We ran PBEsol on Mn5Fe2(110) [No. 15] (7.9 Å thick film) (remark: doubtful) and found that its near-Fermi-level density of states (DOS, window half-width ≈ 0.2 eV) is 1.165 states/eV per atom, its spin polarisation in the vicinity of the Fermi level is 5.16 % and its highest spin moment of any atom is 3.288 Bohr magnetons.
We ran PBEsol on Na2CrF4(010) [No. 14] (18.7 Å thick film) and found that its highest spin moment of any atom is 3.165 Bohr magnetons.